[transition-state theory on rev-vdW-DF2//r²SCAN+rVV10] amorphous HfO2 with 6.7 OH per nm², reaction HfCl4 → HfCl3* + Cl* at a full inhibitor layer of FC6H4NH2 (bound by FC6H4NH2 + OH* → C6H5NF* + H2O; 3.3 per nm²), less one molecule per cell,, 1.19 nm² cell, gas at 10 Pa (remark: not checked against measurements; one patch of a glass that a learned potential made; with estimated vibrations): log10(k/s⁻¹) from the adsorbed state at 250 °C = 0.3
[HSE06-D3(BJ)//r²SCAN+rVV10] OH-terminated amorphous SiO2 (4.1 OH nm⁻²), H2 adsorbed on a full inhibitor layer of CF3COOH (bound by CF3COOH + OH* → C2O2F3* + H2O; 3.4 per nm²), supercell area of 1.45 nm² (remark: r2SCAN+rVV10 missed its lab check on layers' densities and losses; one patch of a glass that a learned potential made; the slab has a lower form): molecular E_ads, negative for exothermic adsorption = -0.11 eV
[transition-state theory on rev-vdW-DF2//r²SCAN+rVV10] clean (111) facet of Cu, reaction Co(CO)3(NO) → Co(CO)2(NO)* + CO* at a full inhibitor layer of butanethiol (bound by BuSH → C4H9S* + ½ H2; 6.1 per nm²), less one molecule per cell,, 1.48 nm² supercell, gas pressure 10 Pa (remark: not checked against measurements; from a constrained structure, not a true saddle; the inhibitors move aside, over an unknown barrier; the product can fall back, so it assumes a further step that takes 1 s; the top may be a constrained point on the way into the layer; with estimated vibrations): log10 of the site-normalised net rate (s⁻¹) at 150 °C, parallel reactions not considered = -24.1, log10 of the site-normalised net rate (s⁻¹) at 250 °C, parallel reactions not considered = -21.9, log10 of the site-normalised net rate (s⁻¹) at 350 °C, parallel reactions not considered = -20.5
[r²SCAN+rVV10] clean (0001) facet of Ru, reaction RuO4 → RuO3* + O* at a full inhibitor layer of 1-hexyne (bound by BuCCH → C6H9* + ½ H2; 6.3 per nm²), less one molecule per cell,, supercell area of 1.57 nm² (remark: not checked against measurements; the inhibitors move aside, over an unknown barrier): ΔE, separated reactants → adsorbed products = -2.61 eV